Q: What does r2SCAN give for Sr3Ga2O6 (I4/mmm)?
A: The vibrational free energy at 50 K is 54 meV per atom, the vibrational free energy at 100 K is 52 meV per atom, the vibrational free energy at 200 K is 41 meV per atom, the vibrational free energy at 298 K is 21 meV per atom, the vibrational free energy at 600 K is -78 meV per atom and the vibrational free energy at 1000 K is -267 meV per atom.

Task: estimate the r2SCAN+rVV10 result for Cs4TeSe (P4/mmm).
Answer: vibrational free energy at 50 K 8 meV per atom, vibrational free energy at 100 K -5 meV per atom, vibrational free energy at 200 K -48 meV per atom, vibrational free energy at 298 K -103 meV per atom, vibrational free energy at 600 K -316 meV per atom and vibrational free energy at 1000 K -659 meV per atom

Q: What does r2SCAN+rVV10 give for SiSe2 (I-42d)?
A: The vibrational free energy at 50 K is 40 meV per atom, the vibrational free energy at 100 K is 36 meV per atom, the vibrational free energy at 200 K is 17 meV per atom, the vibrational free energy at 298 K is -11 meV per atom, the vibrational free energy at 600 K is -139 meV per atom and the vibrational free energy at 1000 K is -366 meV per atom.

Q: What does r2SCAN+rVV10 give for BaSnF4 (P4/nmm)?
A: The vibrational free energy at 50 K is 36 meV per atom, the vibrational free energy at 100 K is 32 meV per atom, the vibrational free energy at 200 K is 13 meV per atom, the vibrational free energy at 298 K is -16 meV per atom, the vibrational free energy at 600 K is -145 meV per atom and the vibrational free energy at 1000 K is -376 meV per atom.

Task: estimate the r2SCAN+rVV10 result for Ca4BiSbO (I4mm).
Answer: vibrational free energy at 50 K 31 meV per atom, vibrational free energy at 100 K 27 meV per atom, vibrational free energy at 200 K 7 meV per atom, vibrational free energy at 298 K -24 meV per atom, vibrational free energy at 600 K -161 meV per atom and vibrational free energy at 1000 K -403 meV per atom

Task: estimate the r2SCAN result for TeSO4 (Cc).
Answer: vibrational free energy at 50 K 72 meV per atom, vibrational free energy at 100 K 69 meV per atom, vibrational free energy at 200 K 57 meV per atom, vibrational free energy at 298 K 38 meV per atom, vibrational free energy at 600 K -55 meV per atom and vibrational free energy at 1000 K -234 meV per atom

Task: estimate the r2SCAN+U result for UVO5 (Pbcm).
Answer: vibrational free energy at 50 K 66 meV per atom, vibrational free energy at 100 K 64 meV per atom, vibrational free energy at 200 K 55 meV per atom, vibrational free energy at 298 K 37 meV per atom, vibrational free energy at 600 K -52 meV per atom and vibrational free energy at 1000 K -226 meV per atom

Task: estimate the r2SCAN result for CaCuAs2O7 (P21/c).
Answer: vibrational free energy at 50 K 72 meV per atom, vibrational free energy at 100 K 71 meV per atom, vibrational free energy at 200 K 61 meV per atom, vibrational free energy at 298 K 44 meV per atom, vibrational free energy at 600 K -42 meV per atom and vibrational free energy at 1000 K -211 meV per atom

Task: estimate the r2SCAN result for Zn2InSbO6 (R3).
Answer: vibrational free energy at 50 K 64 meV per atom, vibrational free energy at 100 K 62 meV per atom, vibrational free energy at 200 K 53 meV per atom, vibrational free energy at 298 K 35 meV per atom, vibrational free energy at 600 K -54 meV per atom and vibrational free energy at 1000 K -228 meV per atom

Task: estimate the r2SCAN+rVV10 result for UBr2Cl2 (C2/m).
Answer: vibrational free energy at 50 K 22 meV per atom, vibrational free energy at 100 K 15 meV per atom, vibrational free energy at 200 K -13 meV per atom, vibrational free energy at 298 K -53 meV per atom, vibrational free energy at 600 K -217 meV per atom and vibrational free energy at 1000 K -495 meV per atom

Task: estimate the r2SCAN result for Ba3MgPtO6 (R-3c).
Answer: vibrational free energy at 50 K 52 meV per atom, vibrational free energy at 100 K 50 meV per atom, vibrational free energy at 200 K 37 meV per atom, vibrational free energy at 298 K 16 meV per atom, vibrational free energy at 600 K -88 meV per atom and vibrational free energy at 1000 K -283 meV per atom

Q: What does r2SCAN give for Ba2CuIrO6 (I4/m)?
A: The vibrational free energy at 50 K is 52 meV per atom, the vibrational free energy at 100 K is 50 meV per atom, the vibrational free energy at 200 K is 37 meV per atom, the vibrational free energy at 298 K is 15 meV per atom, the vibrational free energy at 600 K is -91 meV per atom and the vibrational free energy at 1000 K is -288 meV per atom.